Computed values

r2SCAN predicts that monoclinic KCsCN2 (Cm) has a nearest-neighbour bond length d(C–N) of 1.23 Å, a nearest-neighbour bond length d(K–N) of 2.79 Å and a nearest-neighbour bond length d(Cs–N) of 3.02 Å.
r2SCAN gives monoclinic Sn4InNi2Y4 (C2/m) an Y 4d orbital occupancy per atom of 2.1, a band center ε_4d − EF of occupied Y states of -2.18 eV, a Ni 3d orbital occupancy per atom of 8.9, a band center ε_3d − EF of occupied Ni states of -1.76 eV, an In 5s orbital occupancy per atom of 1.1 and a band center ε_5s − EF of occupied In states of -5.88 eV.
r2SCAN+U gives orthorhombic AlMnBiO5 (Pbam) an elastic constant C44 of 76.9 GPa, an elastic constant C55 of 96.8 GPa and an elastic constant C66 of 96.9 GPa.
r2SCAN+rVV10 predicts that C14H17IO3 (P-1) has an energy above hull (E_hull) of 197 meV per atom, an atomization energy per atom of 4.69 eV/atom, a density of 1.76 g/cc and a spin-orbit-corrected formation energy per atom of -0.185 eV/atom.
r2SCAN gives monoclinic Cu3Y3Si (C2/m) a volume-specific absorption cross-section σ_abs/V of a small sphere in H₂O (400–700 nm) of 24 μm²/μm³ and a volume-specific absorption cross-section σ_abs/V of a small sphere in H₂O (700–1350 nm) of 6.2 μm²/μm³.
r2SCAN gives hexagonal RhZr3Sc3Te2 (P-62m) a worst-axis ρ0λ of 50.8 ×10⁻¹⁶ Ω m².
r2SCAN gives Ta4MnNi (I422) a real part of the relative permittivity at 633 nm of -2.5 and an ε2 at 633 nm of 27.
r2SCAN+rVV10 gives K4Sc3UTe8 (R-3m) a net spin moment of 0.2 μB per atom.
r2SCAN+rVV10 shifted to the HSE06 gap predicts that monoclinic C8HKN4O2 (P21/c) has a long-wavelength index of refraction of 1.95, a high-frequency dielectric constant of 3.81, a refractive index n (λ = 589 nm) of 2.27, a long-wavelength birefringence of 0.709, a double refraction for 589 nm light of 1.340 and a direct optical absorption onset E_onset at 1 μm⁻¹ of 2.36 eV.
r2SCAN+rVV10 shifted to the HSE06 gap gives monoclinic TaP2NCl12 (C2/c) a long-wavelength index of refraction of 1.85, a high-frequency dielectric constant of 3.43, a refractive index n (λ = 589 nm) of 1.90, a long-wavelength birefringence of 0.023, a double refraction for 589 nm light of 0.026 and a Vd of 22.
r2SCAN+rVV10 predicts that rhombohedral Ba8Sb3AsI4 (R-3m) has an energy above hull (E_hull) of 5 meV per atom, an atomization energy per atom of 3.88 eV/atom, a density of 4.80 g/cc and a spin-orbit-corrected formation energy per atom of -1.681 eV/atom.
r2SCAN+rVV10 predicts that trigonal BiSb2Te3 (P-3m1) has a nearest-neighbour Sb–Sb distance of 2.93 Å, a nearest-neighbour bond length d(Sb–Te) of 3.01 Å and a nearest-neighbour bond length d(Bi–Te) of 3.06 Å.